[DFT (r2SCAN)] C grain boundary diffusion along the Σ9 (221)[1-10] symmetric tilt boundary in fcc Rh (remark: this method missed its lab check): segregation energy from its most stable site in bulk Rh (negative if bound) = -0.65 eV